HfNi6Ga (space group P4/mmm) by r²SCAN => electronic DOS at the Fermi energy 0.55 per eV per atom
ZnNi₂Cr (space group P4/mmm, no. 123) by r²SCAN => net magnetization 0.00 μB/atom
Sn₄Ti₆Sc (space group R3̄m, no. 166) by r²SCAN => formation enthalpy -0.46 eV per atom
MoTi₂B₆ (space group P6/mmm, no. 191) by r²SCAN => rigidity modulus 241 GPa, E-modulus 563 GPa, lateral contraction ratio ν 0.17, mass density 5.55 g/cm^3, bulk modulus (K) 280 GPa, universal elastic anisotropy index 0.16
Pt4AuZn (space group P4/mmm) by r²SCAN => nearest-neighbour Pt–Zn distance 2.66 Å, smallest gold–gold separation d_min 2.79 Å, smallest platinum–platinum separation d_min 2.79 Å
YPdPt2Ga2 (space group P-3m1) by r²SCAN (remark: metallic, and in good metals electrons carry most of the heat) => Pugh's ratio B/G 2.74, longitudinal elastic wave velocity (vl) 4.18 km/s, shear sound velocity 2.07 km/s, average acoustic velocity 2.33 km/s, Debye temperature 267 K, minimum lattice contribution to the thermal conductivity 0.69 W m-1 K-1
RhCo₂W (space group Ama2, no. 40) by r²SCAN => net magnetization 0.00 μB/atom
GaV₆Si (space group Pm3̄, no. 200) by r²SCAN (remark: metallic, and in good metals electrons carry most of the heat) => Pugh's ratio B/G 2.52, longitudinal elastic wave velocity (vl) 6.81 km/s, shear sound velocity 3.47 km/s, average acoustic velocity 3.88 km/s, Debye temperature 490 K, minimum lattice contribution to the thermal conductivity 1.4 W m-1 K-1